{"formula": "La4P3Cl", "sg": "Cmmm", "xc": "r2SCAN+rVV10", "reflectivity at 450 nm [%]": 26, "reflectivity at 550 nm [%]": 24, "reflectivity at 633 nm [%]": 20, "reflectivity at 650 nm [%]": 19}
{"formula": "CuAgGa", "sg": "P4/nmm", "xc": "r²SCAN", "reflectivity at 450 nm [%]": 64, "reflectivity at 550 nm [%]": 68, "reflectivity at 633 nm [%]": 68, "reflectivity at 650 nm [%]": 69}
{"formula": "Ca2Pt2Sn", "sg": "C2/c", "xc": "r²SCAN", "reflectivity at 450 nm [%]": 47, "reflectivity at 550 nm [%]": 50, "reflectivity at 633 nm [%]": 52, "reflectivity at 650 nm [%]": 53}
{"formula": "PtZnBi", "sg": "F-43m", "xc": "r²SCAN", "reflectivity at 450 nm [%]": 55, "reflectivity at 550 nm [%]": 51, "reflectivity at 633 nm [%]": 50, "reflectivity at 650 nm [%]": 50}
{"formula": "Pt2AgAu9", "sg": "P4/mmm", "xc": "r²SCAN", "reflectivity at 450 nm [%]": 57, "reflectivity at 550 nm [%]": 58, "reflectivity at 633 nm [%]": 61, "reflectivity at 650 nm [%]": 63}
{"formula": "V2MoCo", "sg": "P4/mmm", "xc": "r²SCAN", "reflectivity at 450 nm [%]": 57, "reflectivity at 550 nm [%]": 65, "reflectivity at 633 nm [%]": 65, "reflectivity at 650 nm [%]": 65}
{"formula": "Ti2CrCoIr2Ga2", "sg": "P-4m2", "xc": "r²SCAN", "reflectivity at 450 nm [%]": 51, "reflectivity at 550 nm [%]": 50, "reflectivity at 633 nm [%]": 48, "reflectivity at 650 nm [%]": 48}
{"formula": "ScNiPb", "sg": "P-62m", "xc": "r²SCAN", "reflectivity at 450 nm [%]": 55, "reflectivity at 550 nm [%]": 52, "reflectivity at 633 nm [%]": 50, "reflectivity at 650 nm [%]": 51}
{"formula": "ScZn2Al", "sg": "Ama2", "xc": "r²SCAN", "reflectivity at 450 nm [%]": 56, "reflectivity at 550 nm [%]": 58, "reflectivity at 633 nm [%]": 60, "reflectivity at 650 nm [%]": 60}
{"formula": "CaEuFeNbO6", "sg": "F-43m", "xc": "r2SCAN+U", "reflectivity at 450 nm [%]": 15, "reflectivity at 550 nm [%]": 14, "reflectivity at 633 nm [%]": 16, "reflectivity at 650 nm [%]": 16}
{"formula": "La6SbP2S3", "sg": "C2/m", "xc": "r2SCAN+rVV10", "reflectivity at 450 nm [%]": 28, "reflectivity at 550 nm [%]": 26, "reflectivity at 633 nm [%]": 19, "reflectivity at 650 nm [%]": 18}
{"formula": "Y2RuSnC", "sg": "P4/mmm", "xc": "r²SCAN", "reflectivity at 450 nm [%]": 54, "reflectivity at 550 nm [%]": 51, "reflectivity at 633 nm [%]": 52, "reflectivity at 650 nm [%]": 52}
{"formula": "MgPd9Te2", "sg": "P4/mmm", "xc": "r²SCAN", "reflectivity at 450 nm [%]": 60, "reflectivity at 550 nm [%]": 63, "reflectivity at 633 nm [%]": 65, "reflectivity at 650 nm [%]": 65}
{"formula": "Cu5S4", "sg": "I-42m", "xc": "r²SCAN", "reflectivity at 450 nm [%]": 20, "reflectivity at 550 nm [%]": 3, "reflectivity at 633 nm [%]": 59, "reflectivity at 650 nm [%]": 66}
{"formula": "Hf4ZnSnC2", "sg": "P-6m2", "xc": "r²SCAN", "reflectivity at 450 nm [%]": 41, "reflectivity at 550 nm [%]": 49, "reflectivity at 633 nm [%]": 55, "reflectivity at 650 nm [%]": 53}
{"formula": "VCo5", "sg": "Cmmm", "xc": "r²SCAN", "reflectivity at 450 nm [%]": 59, "reflectivity at 550 nm [%]": 59, "reflectivity at 633 nm [%]": 61, "reflectivity at 650 nm [%]": 61}
{"formula": "YPt3P", "sg": "I4mm", "xc": "r²SCAN", "reflectivity at 450 nm [%]": 52, "reflectivity at 550 nm [%]": 41, "reflectivity at 633 nm [%]": 57, "reflectivity at 650 nm [%]": 58}
{"formula": "YTaN2", "sg": "Pnma", "xc": "r²SCAN", "reflectivity at 450 nm [%]": 36, "reflectivity at 550 nm [%]": 45, "reflectivity at 633 nm [%]": 50, "reflectivity at 650 nm [%]": 50}
{"formula": "LaSc2Pd4Al", "sg": "R-3m", "xc": "r²SCAN", "reflectivity at 450 nm [%]": 40, "reflectivity at 550 nm [%]": 47, "reflectivity at 633 nm [%]": 63, "reflectivity at 650 nm [%]": 66}
{"formula": "Hf4Zn3In", "sg": "Pmmm", "xc": "r²SCAN", "reflectivity at 450 nm [%]": 48, "reflectivity at 550 nm [%]": 49, "reflectivity at 633 nm [%]": 51, "reflectivity at 650 nm [%]": 52}
{"formula": "Mg4PdPt15", "sg": "P4/mmm", "xc": "r²SCAN", "reflectivity at 450 nm [%]": 63, "reflectivity at 550 nm [%]": 66, "reflectivity at 633 nm [%]": 70, "reflectivity at 650 nm [%]": 70}
{"formula": "Ta2VMn3", "sg": "P4/mmm", "xc": "r²SCAN", "reflectivity at 450 nm [%]": 61, "reflectivity at 550 nm [%]": 61, "reflectivity at 633 nm [%]": 63, "reflectivity at 650 nm [%]": 63}
{"formula": "YNiB4", "sg": "Pbam", "xc": "r²SCAN", "reflectivity at 450 nm [%]": 38, "reflectivity at 550 nm [%]": 36, "reflectivity at 633 nm [%]": 42, "reflectivity at 650 nm [%]": 42}
{"formula": "Sr2Al3Ge", "sg": "Pmm2", "xc": "r²SCAN", "reflectivity at 450 nm [%]": 42, "reflectivity at 550 nm [%]": 47, "reflectivity at 633 nm [%]": 45, "reflectivity at 650 nm [%]": 44}